Simulation summary

Mn3CrAl4B4 (No. 8) by r2SCAN meta-GGA (remark: doubtful: it includes the strain energy of another functional's geometry) => formation energy referenced to the Cmmm phases of MnAlB and CrAlB 1.737 meV atom⁻¹
VAu(010) slab (No. 11), 6.9 Å thick layer by HSE06 hybrid DFT => work function 4.08 eV
stannite-type Cu2CoSnSe4, substitutional Ge on the Sn site, 1/4 substitution by MACE-MPA-0 (machine-learned potential) => ΔE_sub 0.29 eV
YAuO(100) slab (No. 129), 3.8 Å thick layer by HSE06 hybrid DFT => calculated smallest valence-to-conduction band gap at the same k-point 2.807 eV